DFT results

With r2SCAN, we obtain for the (10-1) face of SnMgBi2O6 (P21/c) a surface energy of 0.94 J/m2.

With r²SCAN+rVV10, we obtain for YCuTe2 (C2/m) a shear modulus of 23 GPa and a Young's modulus of 59 GPa.

Calculations on SrBe3O4 (P-62c) with r²SCAN+rVV10, averaged at 300 K yield a mean hole mass of 1.97 mₑ.

With r²SCAN+rVV10, we obtain for RhMn2 (I4/mmm) a bulk modulus of 139 GPa.

Calculations on NiCd7Ag16Si8O32 (C2) with r2SCAN (remark: the magnetic order is undecided) yield a net moment of 0.03 μB/atom.

Calculations on a dilute Au solute in Hf4N5 (I4/m) with LDA yield a heat of solution of Au of 3.48 eV, a heat of solution of Au at saturation of 3.48 eV and a change of volume by one atom of Au of 6.0 Å³.

Calculations on the (0001) face of ThB2C (R-3m) with PBEsol yield a surface energy of 2.12 J/m2.

With r2SCAN, we obtain for the (02-21) face of Mo5Ta2 (R-3m) a work function of 3.88 eV.